Computed values

La8PtAu2 (No. 12)
functional: PBEsol
calculated band gap: 0.00 eV